formula  symmetry  system  functional  remark  formation energy E_f [eV]
tetragonal ordered Ba₁.₅Ca₀.₅Mg  P4/mmm  neutral V_Ca, 24-atom cell, from the pure elements  DFT-HSE06  doubtful: it includes the strain energy of another functional's geometry  0.79
CaZnGe  P63/mmc  neutral Ca vacancy, 24-atom cell, from the pure elements  SevenNet-l3i5 (machine-learned potential)  -  2.62
Au3In2Sb  C2/m  neutral H interstitial, 36-atom cell, from the pure elements  r2SCAN+SOC  doubtful: it includes the strain energy of another functional's geometry  0.82
Ge4Si3C3  Cm  neutral Ge vacancy (next to 1 C), 30-atom cell, from the pure elements  MS-PBEl  doubtful: the cell's symmetry or starting geometry may have kept it from a lower structure  0.37
hexagonal Ga₃Pd₂RhMg₃  P-62m  neutral Rh_Ga, 27-atom cell, from the pure elements  DFT (LDA)  doubtful: it includes the strain energy of another functional's geometry  1.04
trigonal OsZrAs  P31m  neutral V_As (next to 3 Os and 6 Zr), 27-atom cell, from the pure elements  DFT-PBEsol  -  3.50
tetragonal YLa₂Mg  P4mm  neutral V_La (next to 8 La and 4 Mg), 32-atom cell, from the pure elements  SevenNet-0 (machine-learned potential)  -  0.75
trigonal HfTiCrN₃  P3m1  neutral V_Cr, 24-atom cell, from the pure elements  MACE-MPA-0 (machine-learned potential)  not the ground state  0.66
CaMg2LaAg4  R-3m  neutral La vacancy, 32-atom cell, from the pure elements  DFT-HSE06  doubtful: it includes the strain energy of another functional's geometry  1.39
monoclinic WNb₃SeTe₇  Cm  neutral Teᵢ, 36-atom cell, from the pure elements  TM  doubtful: it includes the strain energy of another functional's geometry  1.73
monoclinic FeHf₂Si₂  C2/m  neutral Heᵢ, 30-atom cell, from the pure elements  MACE-MPA-0 (machine-learned potential)  -  0.64
tetragonal Rh₃FeSc₄  I4/mmm  neutral V_Fe, 32-atom cell, from the pure elements  TM  doubtful: it includes the strain energy of another functional's geometry  0.55